{"formula": "Sr7Mn7O20", "sg": "P2/m", "xc": "r2SCAN+U", "electron effective mass for density of states calculations [m0]": 1.4, "CB effective density of states at 300 K [cm^-3]": 4.2e+19, "ΔE to next CB (same spin) [eV]": 0.15, "hole mass [m0]": 1.7, "density-of-states mass md* for holes [m0]": 2.4, "valence band effective density of states Nv at 300 K [cm^-3]": 9.6e+19}
{"formula": "tetragonal Ba2LaCu2NbO8", "sg": "#140", "xc": "DFT (r2SCAN)", "electron effective mass for density of states calculations [m0]": 1.7, "CB effective density of states at 300 K [cm^-3]": 5.4e+19, "ΔE to next CB (same spin) [eV]": 0.02, "hole mass [m0]": 0.65, "density-of-states mass md* for holes [m0]": 3.2, "valence band effective density of states Nv at 300 K [cm^-3]": 1.4e+20}